{"formula": "Hf3TiNi2", "sg": "Fd-3m", "case": "(210) surface, no spin", "xc": "DFT-r2SCAN", "specific surface energy [J/m2]": 2.21}
{"formula": "NaAl4W3Re4O27", "sg": "Pc", "case": "(010) surface", "xc": "DFT-r2SCAN", "specific surface energy [J/m2]": 1.16}
{"formula": "TlNO3-III", "case": "(010)-oriented surface", "xc": "DFT-r2SCAN", "remark": "may be polar", "specific surface energy [J/m2]": 0.79}
{"formula": "FeSn2SbO8", "sg": "Cmmm", "case": "(130)-oriented surface", "xc": "r2SCAN+U", "remark": "may be polar", "specific surface energy [J/m2]": 1.52}
{"formula": "AgTe", "sg": "Fm-3m", "case": "(111)-oriented surface", "xc": "r2SCAN+rVV10", "specific surface energy [J/m2]": 0.64}
{"formula": "Y3InTe2", "sg": "Immm", "case": "(010) surface", "xc": "r2SCAN+rVV10", "specific surface energy [J/m2]": 0.73}
{"formula": "Ta2W3Si10", "sg": "I4/mmm", "case": "(112) surface", "xc": "r2SCAN+rVV10", "specific surface energy [J/m2]": 2.79}
{"formula": "ordered Ba0.5Sr0.5AgO2", "sg": "P4/mmm", "case": "(100)-oriented surface", "xc": "DFT-r2SCAN", "specific surface energy [J/m2]": 0.86}
{"formula": "DyNiB4", "sg": "I4/mmm", "case": "(112)-oriented surface, no spin", "xc": "DFT-r2SCAN", "specific surface energy [J/m2]": 2.39}
{"formula": "Ta2VRe2", "sg": "I4/mmm", "case": "(105)-oriented surface", "xc": "DFT-r2SCAN", "specific surface energy [J/m2]": 3.20}
{"formula": "MgNiMnF6", "sg": "P21/c", "case": "(031) surface", "xc": "r2SCAN+U", "specific surface energy [J/m2]": 0.70}
{"formula": "ordered Ge0.1Si0.9C", "sg": "P3m1", "case": "(11-21)-oriented surface", "xc": "DFT-r2SCAN", "remark": "may be polar", "specific surface energy [J/m2]": 3.24}
{"formula": "C12H10", "sg": "P2_1/c", "case": "(110)-oriented surface", "xc": "r2SCAN+rVV10", "specific surface energy [J/m2]": 0.13}
{"formula": "K5InSe4", "sg": "P2_1/m", "case": "(100)-oriented surface", "xc": "r2SCAN+rVV10", "specific surface energy [J/m2]": 0.34}
{"formula": "Zn4Te3S", "sg": "Pmc21", "case": "(120) surface", "xc": "DFT-r2SCAN", "specific surface energy [J/m2]": 0.29}
{"formula": "β-BeI2", "case": "(100)-oriented surface", "xc": "r2SCAN+rVV10", "specific surface energy [J/m2]": 0.22}